Simulation summary

Formula & Functional & Bulk modulus [GPa] & expt. \\
\hline
rock-salt yttrium antimonide & r2SCAN+rVV10 & 66 & bulk modulus = 58 GPa \\